First-principles data

| compound | symmetry | case | theory | remark | result |
|---|---|---|---|---|---|
| La4Ga2O9 cuspidine | - | (011) surface plane, terminated by O over O and 2 Ga, from the bulk band edges | HSE06 | - | electron affinity (EA) 1.04 eV |
| Zr4NbC4 | I4/m | (110) surface, ending in ZrC over C | r2SCAN | - | work function Φ 3.33 eV |
| wurtzite aluminum nitride | P63mc | substitutional Sn on the Al site | HSE06 | shallow levels aren't counted | most positive stable net charge 1 e; minimum stable defect charge q -1 e |
| tetragonal NdCr4Al8 | I4/mmm | (101) surface plane, terminated by a half-occupied layer of Al over Al and Cr2Al2 and, on the other side, terminated by a half-occupied layer of Al over NdCr2Al2 | r2SCAN | - | mean surface energy γ 1.58 J/m^2; mean direction-averaged surface stress (tensile positive) 0.3 N/m |
| triclinic Gd3BiO7 | P-1 | neutral Gd vacancy defect, 2i, frac. coords. 0.26 0.48 0.39, μ_Gd at the Gd-rich limit | r2SCAN | - | unrelaxed formation energy E_f 15.15 eV; net magnetic moment change Δμ 6 μB |
| WMoSe4 | Cmm2 | (010) surface, ending in 2 Se over WMo | r2SCAN+rVV10 | - | cleavage energy per unit area 22.3 meV/Å²; directionally averaged tensile surface stress 0.1 N/m |
| Ga0.9Sc0.1TaO4 | P2/c | substitutionally disordered alloy | HSE06 | - | bandgap calculated with spin–orbit coupling (SOC) 5.18 eV; theoretical Eg (direct) 5.48 eV; theoretical Eg bowing factor 0.66 eV |
| cubic ordered Hg0.125Cd0.875Te | F-43m | native Te interstitial, at the defect's most favorable μ limit | r2SCAN+rVV10 with HSE06 band edges | - | defect formation energy at the valence band maximum (q = +2) 1.23 eV; defect formation energy at the valence band maximum (q = +1) 1.43 eV; defect formation energy at the valence band maximum (q = 0) 1.73 eV |
| YSnF7 | P21/c | S on F's site, site 4e at 0.02 0.74 0.95 | r2SCAN with HSE06 band edges | further charges may be stable | acceptor level (0/-1) above Ev 4.96 eV; acceptor level (0/-1) below Ec 2.71 eV |
| fergusonite yttrium niobate | - | (11-1) surface plane, terminated by O over Y | r2SCAN | - | surface formation energy 1.29 J/m^2 |
| Y0.5Pr0.5VO3 | Pnma | substitutionally disordered alloy | r2SCAN+U | - | mean atomic volume 11.7 Å3/atom |
| tetragonal MnCoAl2 | P4/mmm | (110) surface plane, terminated by a half-occupied layer of MnCo over 2 Al | r2SCAN | - | sphere-integrated magnetisation of the outermost manganese atoms 4.04 μB; sphere-integrated magnetisation of the outermost cobalt atoms 1.53 μB |
| MoO3-II | P21/m | C on O's site, site 2e at 0.23 0.25 0.45 | HSE06 | - | no-phonon line energy for electron trapping by the defect in charge state +4 2.13 eV; E_rel (e⁻ capture at q = +4) 0.78 eV; free-to-bound emission peak (radiative electron capture, initial q = +4) 1.35 eV; PL band width W(300 K) for electron capture by the +4 state 0.55 eV |
| C15 GdFe2 | Fd-3m | (110) surface plane, terminated by a half-occupied layer of Fe over GdFe | r2SCAN | - | work function Φ 3.53 eV |
| theta-alumina | - | Al vacancy defect adjacent to substitutional Si on the Al site | HSE06 | the host may rearrange around Si_Al–v_Al(+2); v_Al(+2) can rearrange into a lower defect; the host may rearrange around v_Al(+2) | complex binding energy for EF at the VBM (isolated defects minus complex) -0.99 eV |
| monoclinic KB5O7(OH)2·H2O | P21/c | (001) surface plane, terminated by H over O (out of B2O), O2H (out of O3H), a half-occupied layer of O, O (out of O3H), B, B (out of BO), 2 B and O, from the bulk band edges | HSE06 | - | valence band maximum below the vacuum level 9.24 eV |
| Mg6TiO8 | Fm-3m | Al on Ti's site | r2SCAN with HSE06 band edges | further charges may be stable | PL band width W(300 K) for electron capture by the 0 state 0.78 eV |
| inverse spinel copper(II) gallate | Imma | (101) surface plane, terminated by a half-occupied layer of Cu over Ga | r2SCAN | - | surface formation energy 1.58 J/m^2 |
| tetragonal Hg4BeSe5 | I-4 | Se antisite on the Hg site | r2SCAN+rVV10 with HSE06 band edges | further charges may be stable | no. of unpaired electrons for defect charge +2 0.00; no. of unpaired electrons for defect charge +1 1; no. of unpaired electrons for defect charge 0 0.00 |
| cubic scandium oxide | Ia-3 | substitutional Mn on the Sc site, on the 24d position, fractional coordinates 0.29, 0, 0.25 | r2SCAN with HSE06 band edges | - | PL band width W(300 K) for hole capture by the -1 state 0.70 eV |
| β-gallium oxide | - | substitutional Li on the Ga site adjacent to substitutional Li on the Ga site | HSE06 | the host may rearrange around Li_Ga–Li_Ga(+2) | spin magnetic moment in the +2 charge state 2 μB |
| Ir0.75Rh0.25Ge | Pnma | substitutionally disordered alloy | r2SCAN | - | mean atomic volume 15.5 Å3/atom |
| B2 nickel monosilicide | - | (100) surface plane, terminated by a half-occupied layer of Ni over Si | r2SCAN | - | surface formation energy 0.41 J/m^2 |
| cubic ordered Mg0.25Hg0.75Se | P-43m | substitutional Ce on the Hg site, at the defect's most favorable μ limit | r2SCAN+rVV10 with HSE06 band edges | further charges may be stable | defect formation energy at the valence band maximum (q = +2) 0.55 eV; defect formation energy at the valence band maximum (q = +1) 0.49 eV |
| triclinic SrCr2(P2O7)2 | P-1 | (001) surface plane, terminated by a half-occupied layer of SrCr over O, from the bulk band edges | HSE06 | - | valence band maximum below the vacuum level 5.57 eV |
| monoclinic Cu6Zn3Sn3Se4S8 | Cm | substitutional Mg on the Cu site, site multiplicity 4, Wyckoff letter b, coordinates 0.34, 0.24, 0.67 | r2SCAN with HSE06 band edges | - | donor level (+1/0) above Ev 0.92 eV; donor level (+1/0) below Ec 0.01 eV |
| trigonal Sm2O2(CN2) | P-3m1 | hole trapped by its own lattice distortion | r2SCAN | - | self-trapping energy 0.39 eV; level position above the VBM 1.02 eV; lattice distortion energy 0.63 eV |
| orthorhombic potassium cyanide | Pmmn | (010) surface plane, terminated by KCN over KCN, from the bulk band edges | r2SCAN | - | valence band maximum below the vacuum level 6.54 eV |
| β-magnesium molybdate | - | Mo antisite on the Mg site, atomic position 4i: 0.2, 0, 0.36 | r2SCAN with HSE06 band edges | further charges may be stable | PL band width W(300 K) for electron capture by the +2 state 0.58 eV |
| cementite-type Cr3C | - | (100) surface plane, terminated by Cr over C | r2SCAN | - | work function Φ 3.62 eV |
| monoclinic In(NO3)3 (indium nitrate) | Cc | substitutional Sn on the In site, chemical potentials set by the host's decomposition products | r2SCAN with HSE06 band edges | - | defect formation energy at mid-gap 2.43 eV |
| SrLuCuS3 | Cmcm | S vacancy, site 8f at 0 0.37 0.56, in the growth that favours it most | r2SCAN with HSE06 band edges | further charges may be stable | defect formation energy at mid-gap 2.66 eV |